Calculated properties

According to HSE06 on r2SCAN geometries, Al interstitial at the Lomer dislocation in Si [Fd-3m] (Burgers vector 1/2⟨110⟩, line along ⟨110⟩, glide plane (001), core structure: 5/7 ring, one defect per 15.4 Å of line) (remark: the same calculation in r2SCAN missed its lab check; the crystal between the cell's cores is strongly sheared) has a defect–dislocation binding energy at EF = EV + 0.23 eV, positive for attraction of 1.26 eV and a defect–dislocation binding energy at EF = EV + 0.93 eV, positive for attraction of 2.16 eV.